Computed values

[HSE06 hybrid DFT] ordered Ga0.5Al0.5F3 (C2/m, monoclinic): calculated band gap = 8.78 eV
[r2SCAN+U] MnIr2O4 (Fd-3m, cubic): calculated band gap = 1.26 eV